Simulation summary

ωB97X-D3(BJ) gives gaseous Si(NH2)(OCH3)2(CH2CH2CH3) a permanent dipole moment of 0.50 D.

rev-vdW-DF2 gives gaseous Ga2(C11H24Te2)Cl6 (C11H24Te2 has SMILES CC(C)(C)[Te]CCC[Te]C(C)(C)C) (from the crystal with space group P-1, 2 formula units per primitive cell) a total dipole moment of 1.91 D, a lowest harmonic vibrational wavenumber of 14 cm⁻¹, a mean bond length ⟨d(Ga–Cl)⟩ of 2.183 Å and a mean bond length ⟨d(Ga–Te)⟩ of 2.704 Å.

ωB97M-V without VV10//ωB97X-D3(BJ) predicts that gaseous ZrCl3(acac) (name: (acetylacetonato)trichlorozirconium) has a total dipole moment of 7.93 D.

ωB97X-D3(BJ) predicts that gaseous RuO(NH2NH)F3 has a permanent dipole moment of 4.75 D.

PBE0-D3(BJ) predicts that gaseous [ZnHMe]2 has a total dipole moment of 0.00 D, a HOMO energy, E_HOMO of -7.46 eV, a calculated HOMO-LUMO energy gap of 5.96 eV, a ZPE of 220.9 kJ mol⁻¹, an entropy at 298 K and standard pressure of 380 J/(mol K) and a harmonic frequency of the mode with the highest IR intensity of 1115 cm⁻¹.

PBE0-D3(BJ) predicts that gaseous RuCp2 has a permanent electric dipole moment of 0.00 D, a HOMO eigenvalue of -6.00 eV, a calculated HOMO–LUMO energy gap of 5.85 eV, a zero-point energy of 445.9 kJ mol⁻¹ and an entropy S°(T) at T = 298 K of 363 J/(mol K).

ωB97M-V without VV10//ωB97X-D3(BJ) predicts that gaseous [LiCl]2 (name: lithium chloride dimer) has a total dipole moment of 0.04 D.

PBE0-D3(BJ) predicts that gaseous CHBr3 has a total dipole moment of 0.84 D, a HOMO energy, E_HOMO of -8.09 eV, a calculated HOMO-LUMO energy gap of 6.23 eV, a ZPE of 47.6 kJ mol⁻¹, an entropy at 298 K and standard pressure of 330 J/(mol K) and a harmonic frequency of the mode with the highest IR intensity of 678 cm⁻¹.